Simulation summary

WTiS$_{2}$Te$_{2}$ (space group P$\bar{6}$m2), neutral W-site vacancy (V$_{W}$), 24-atom cell, from the pure elements | PBE+D3(BJ) | formation energy E$_{f}$ 5.75 eV